{"compound": "tetragonal NbAl3 (niobium trialuminide)", "space_group": "I4/mmm", "system": "D022 lattice held at a constant hydrostatic pressure of 4 GPa and strained in tension along [100], other stresses relaxed, stress and strain counted from the state at pressure", "method": "r2SCAN", "remark": "past the first instability in r2SCAN", "min. Nb-Al distance at max. stress (neighbors defined at zero strain) [angstrom]": 2.76, "d_max(Nb–Al) at peak stress over pairs that are neighbors at zero strain [angstrom]": 3.06, "minimum Al–Al distance at maximum stress among atoms that are neighbors in the unstrained crystal [angstrom]": 2.79, "maximum Al-Al distance at maximum stress among pairs that are neighbors at zero strain [angstrom]": 3.03}
{"compound": "theta-aluminum oxide", "system": "Si_{Al}-Si_{Al} pair, charge -1, spin 1/2, on the Al site with 4 O at a mean 1.77 Å and the Al site with 6 O at a mean 1.93 Å, about Cs symmetry, nucleus: O with 3 Al at 1.77 to 1.82 Å, 3.25 Å from the atom with the most spin", "method": "HSE06", "remark": "this charge is never the stable one", "atomic p spin population ρp (PAW sphere) [electrons]": 0.033}
{"compound": "gas-phase ion-pair formation e⁻ + LaPhCl2 → LaPhCl⁺ + Cl⁻ + e⁻", "method": "PBE0-D3(BJ)//ωB97X-D3(BJ)", "remark": "not checked against measurements", "thermochemical onset at 0 K [eV]": 7.01}
{"compound": "amorphous 1:2:1 indium-gallium-zinc oxide", "system": "Ga atom (with a share of the trapped electrons; neighbours O at 1.96, 1.98 and 2.01 Å; H at 1.76 Å; nearest metal Ga at 2.43 Å; 1.36 Å from the defect) at an O vacancy holding one H (charge -1; as H on metal; the missing O was bonded to 2 Ga and 1 Zn; nearest metals Ga at 1.4 Å, Ga at 2.1 Å, Zn at 2.6 Å, Ga at 2.9 Å and Ga at 3.1 Å)", "method": "LAK on r2SCAN geometries", "remark": "such values missed their lab check; a learned potential made the glass; it may ionize in a larger cell; metals trap two of the electrons, and in HSE06 such forms are almost never as stable as charge +1", "quadrupole interaction constant C_Q of the ⁷¹Ga nucleus [MHz]": 15.4, "quadrupolar asymmetry": 0.66}
{"compound": "ordered Hf0.5Zr0.5O2", "space_group": "Pc", "system": "Ga_{Hf}-N_{O} pair, polar orthorhombic phase, Hf and Zr in alternate (001) planes, charge -1, spin 1/2, on the O site with 2 Hf and 1 Zr at a mean 2.11 Å, about C1 symmetry, nucleus: Hf with 6 O at 2.03 to 2.29 Å and 1 N at 2.22 Å, 2.22 Å from the atom with the most spin", "method": "DD-PBE0 on HSE06 geometries", "remark": "this charge is never the stable one; the isotropic part lacks core polarization", "isotropic component of the ¹⁷⁷Hf hyperfine tensor [MHz]": -19.3, "¹⁷⁷Hf anisotropic hyperfine parameter b (A∥ = a + 2b) [MHz]": -0.74}
{"compound": "O2 on Ir(211) precovered with C5HF6O2 (hfac) at 1.6 per nm²", "system": "1.82 nm² cell, hfac: hexafluoroacetylacetonate", "method": "r2SCAN+rVV10//rev-vdW-DF2", "remark": "the same calculation in rev-vdW-DF2 missed its lab check on clean surfaces", "adsorbate binding energy (negative = attractive) [eV]": -2.77}
{"compound": "Ta–O bond cleavage in TaO(OH)2-OTaO(OH)2 (a cluster model of Ta2O5) by OH⁻ in aqueous solution", "system": "no extra explicit H2O, [etchant] = 1 M, hydrolytic pathway", "method": "PBE0-D3(BJ)/SMD//B3LYP-D4", "remark": "this method missed its lab check; the change with temperature is unreliable; rough, as its top isn't a saddle; the metal has fewer neighbors than in many solids, so may react far more easily than its film; the metal may hold too few waters; with so few waters the barrier may be far off; ωB97M-V's barriers on metals are below measured ones; forms with a further bridge, which can be much lower, were left out", "log10 k (Eyring, per bond, k in s⁻¹, 80 °C, 1 M etchant)": 3.5}
{"compound": "solid Cr(C8H11N)(CO)3 (C8H11N has SMILES CN(C)c1ccccc1)", "system": "molecular crystal, space group P-1, 4 formula units per primitive cell", "method": "rev-vdW-DF2", "remark": "this method missed its lab check on differences between like compounds; probably too high, as the crystal has no thermal expansion or disorder", "entropy of sublimation at 298 K and 1 bar [J/(mol K)]": 216}